DFT results

crystal & symmetry & method & result \\
\hline
Ra2Cu2PuSe5 & C2/m & r2SCAN+rVV10 & nearest-neighbour Cu–Se distance 2.43 Å; nearest-neighbour Pu–Se distance 2.82 Å; nearest-neighbour Ra–Se distance 3.25 Å \\
SrCaInSn & F$\bar{4}$3m, No. 216 & r²SCAN & nearest-neighbour Ca–In distance 3.42 Å; nearest-neighbour Sr–In distance 3.42 Å; nearest-neighbour Sr–Sn distance 3.42 Å \\